First-principles data

tetragonal ordered Mg0.5Hg0.5S in No. 115
functional: an optimally tuned hybrid with spin-orbit coupling
theoretical band gap: 2.58 eV

tetragonal magnesium diboride in No. 141
functional: r2SCAN+rVV10
energy of formation: -0.04 eV per atom
observed: MgB2 (P6/mmm): formation enthalpy = -13.3 kcal/mol (298 K)

trigonal Sr5Nb4O15 in No. 164, gap: own, wavelength: 450, height: 90
functional: MPB, on r2SCAN with the gap of HSE06
least pitch of two waveguides at 450 nm: 679 nm

Ba3Si4P6 in P21/m, (10-1) surface
functional: r2SCAN+rVV10
ionization potential: 2.70 eV

trigonal lanthanum borogermanate in No. 144
functional: HSE06
theoretical least direct gap: 6.09 eV
theoretical band gap with spin-orbit coupling: 6.07 eV

orthorhombic MgAuZn in No. 63
functional: r²SCAN
density: 9.06 g/cm³
energy above competing phases: -12 meV/atom
cohesive energy: 2.62 eV/atom
states at Fermi level: 0.29 per eV per atom

cubic IrCuAl2 in No. 225
functional: r²SCAN
phonon-limited resistivity at 300 K along the best direction in r2SCAN: 11.43 μΩ cm
ratio of the highest to the lowest resistivity by direction in r2SCAN: 1.00
phonon-limited resistivity at 77 K by Ziman's formula in r2SCAN: 2.23 μΩ cm
rise of the phonon-limited resistivity with temperature at 300 K: 0.355 % per K
Drude lifetime of the electrons at 300 K in r2SCAN: 7.9 fs
plasma energy in r2SCAN: 7.38 eV

rhombohedral Ho3CrO6 in No. 148
functional: Boltzmann equation in r2SCAN
remark: without scattering by spins
ratio of the best direction's lattice thermal conductivity to the worst's at 300 K by the Boltzmann equation in r2SCAN: 1.24
lattice thermal conductivity in its worst direction at 300 K by the Boltzmann equation in r2SCAN: 11.12 W/(m K)
mean lattice thermal conductivity at 300 K by the Boltzmann equation in r2SCAN: 12.91 W/(m K)
mean lattice thermal conductivity in r2SCAN at 300 K in grains of 20 nm: 2.8 W/(m K)

ScSe in P63/mmc, (10-10) surface
functional: r²SCAN
surface energy: 0.81 J/m²

orthorhombic chromium orthovanadate in No. 63, temperature: 300
functional: HSE06
remark: without scattering by spins
lattice thermal conductivity in its best direction at 300 K by the Boltzmann equation in HSE06: 29.96 W/(m K)
mean lattice thermal conductivity with one isotope of each element at 300 K by the Boltzmann equation in HSE06: 28.50 W/(m K)
lattice thermal conductivity along a at 300 K by the Boltzmann equation in HSE06: 29.96 W/(m K)
lattice thermal conductivity along b at 300 K by the Boltzmann equation in HSE06: 26.73 W/(m K)
lattice thermal conductivity along c at 300 K by the Boltzmann equation in HSE06: 28.37 W/(m K)

tetragonal Ti2Si in No. 139
functional: PBEsol
net moment: 0.00 μB per atom

monoclinic Ca2V3O8 in No. 12
functional: Boltzmann equation in r2SCAN+U+rVV10
remark: without scattering by spins
lattice thermal conductivity in its worst direction at 300 K by the Boltzmann equation in r2SCAN+U: 6.08 W/(m K)
ratio of the best direction's lattice thermal conductivity to the worst's at 300 K by the Boltzmann equation in r2SCAN+U: 1.19
mean lattice thermal conductivity at 300 K by the Boltzmann equation in r2SCAN+U: 6.50 W/(m K)
mean lattice thermal conductivity in r2SCAN+U with dispersion forces at 300 K in grains of 50 nm: 3.9 W/(m K)

hexagonal SrPtCd4 in No. 187
functional: r²SCAN
energy of formation: -0.38 eV per atom

orthorhombic YRuCu in No. 74
functional: r²SCAN
bulk modulus: 137 GPa

rhombohedral CdAlSbSe in No. 160
functional: r2SCAN+rVV10
net moment: 0.00 μB per atom

monoclinic RbNaCd3O4 in No. 8
functional: r²SCAN
net moment: 0.00 μB per atom

tetragonal La2Y2O in No. 123
functional: r2SCAN, from the optical spectrum
plasma energy of the free electrons: 3.81 eV

monoclinic gallium(III) oxide in No. 12, temperature: 300
functional: Boltzmann equation in PET-MAD, on a structure that the potential relaxed and DFT didn't
mean lattice thermal conductivity at 300 K by the Boltzmann equation in a learned potential: 15.91 W/(m K)
lattice thermal conductivity in its best direction at 300 K by the Boltzmann equation in a learned potential: 20.42 W/(m K)
lattice thermal conductivity in its worst direction at 300 K by the Boltzmann equation in a learned potential: 11.08 W/(m K)
ratio of the best direction's lattice thermal conductivity to the worst's at 300 K by the Boltzmann equation in a learned potential: 1.84
mean lattice thermal conductivity with one isotope of each element at 300 K by the Boltzmann equation in a learned potential: 16.08 W/(m K)
mean width of the phonons, as a share of their frequency, at 300 K by the Boltzmann equation in a learned potential: 1.41 %
observed: Ga2O3 (β, C2/m): thermal conductivity = 21 W/(m K)

orthorhombic C2S in No. 74
functional: r²SCAN
shear modulus: 65 GPa
Young's modulus: 168 GPa
observed: Ca2SiO4 (phase not stated): Young's modulus = 140 GPa

RhSnTe in P21/c
functional: r2SCAN+rVV10
shear modulus: 61 GPa
Young's modulus: 153 GPa

triclinic La4MgMo2O12 in No. 2
functional: r2SCAN+U
theoretical least direct gap: 1.56 eV

monoclinic Nb2Se in No. 12
functional: r²SCAN
resistivity at 300 K: 110.1 μΩ cm

orthorhombic Cd3Te2S in No. 44
functional: r2SCAN+rVV10
density: 5.56 g/cm³
energy above competing phases: 21 meV/atom
cohesive energy: 2.58 eV/atom

A-type yttria, temperature: 300
functional: r²SCAN
lattice thermal conductivity along c at 300 K by the Boltzmann equation in r2SCAN: 5.70 W/(m K)
observed: Y2O3 (bixbyite, Ia-3): thermal conductivity = 13 W/(m K) (300 K)

cubic PtIn6Ge2O9 in No. 225
functional: Kwant, on bands from HSE06 with spin-orbit coupling
tunnelling current at a reverse bias of 0.3 V: -3.6 log₁₀ of A/cm²

Ti2V4O9 in P-3c1
functional: r2SCAN+U
energy of formation: -2.79 eV per atom

monoclinic Pt5B2 in No. 15
functional: PBEsol
volume: 13.2 Å³ per atom

orthorhombic YAuGa in No. 62
functional: r²SCAN
bulk modulus: 101 GPa

cubic Sc3HfO in No. 221
functional: PBEsol
net moment: 0.00 μB per atom

trigonal Ba2Rh3 in No. 164
functional: PBEsol
volume: 30.9 Å³ per atom

orthorhombic ordered RhSn0.5Si0.5 in No. 59
functional: r2SCAN, from the Fermi surface
mean plasma frequency: 5.43 eV

Sb2SeCl in R-3m
functional: r2SCAN+rVV10
energy of formation: -0.44 eV per atom